Formula; Space group; Functional; Result
Mn4O10Si; P-42_1m; r2SCAN meta-GGA; volume 8.9 Å³ per atom
CuNi2PtO5; P2/m; r2SCAN+U; formation energy -0.92 eV per atom